Computed values

compound, symmetry, functional, result
LiCaNp2O8, C2/m, r²SCAN, "sizes of spin moments (with spin-orbit coupling, Np) 0.38 μB; net spin moment (with spin-orbit coupling) 0.85 μB per formula unit"
CrNi2Pt, P4/mmm, r²SCAN, "sizes of spin moments (with spin-orbit coupling, Cr) 2.83 μB; sizes of spin moments (with spin-orbit coupling, Ni) 0.33 μB; net spin moment (with spin-orbit coupling) 2.27 μB per formula unit"
Mn3PtS8, R-3m, r2SCAN+rVV10, "sizes of spin moments (with spin-orbit coupling, Mn) 2.97 μB"
Sr2TaMoO6, I4/m, r2SCAN+U, "sizes of spin moments (with spin-orbit coupling, Mo) 1.65 μB"